[r2SCAN+rVV10] bare, unpassivated (101) surface of the anatase polymorph of TiO₂, surface Ti atom (bonded to 5 O, and to F of the adsorbate; 0.8 Å below the adsorbate-free surface's top heavy atom) beside intact adsorbed BF3, areal coverage of 0.86 per square nanometer: shortest bond length Ti-O = 1.84 Å, longest bond length Ti-O = 2.00 Å, bond length Ti-F (to the adsorbate) = 2.03 Å